FeI₃ [P6₃/mcm, hexagonal] was studied in r²SCAN+rVV10, where its maximum local moment m_max equals 3.78 Bohr magnetons, its spontaneous magnetization equals 0.00 T and its min(E_non-FM) − EFM equals -40.6 meV per magnetic atom.